- bixbyite In2O3 [Ia-3], substitutional chromium on the indium site (Cr_In), +2 charge state, spin-1/2, at the In site with 6 O neighbors at an average distance of 2.19 Å, near-C2 symmetry: r²SCAN on HSE06 geometries integrated spin density summed over all Cr sites 1.12 electrons, integrated spin density summed over all In sites 0.02 electrons, integrated spin density summed over all O sites -0.14 electrons